First-principles data

[SCAN] In2GaAl2Sb5 [Cm] (remark: doubtful: it includes the strain energy of another functional's geometry): formation energy = -0.18 eV atom⁻¹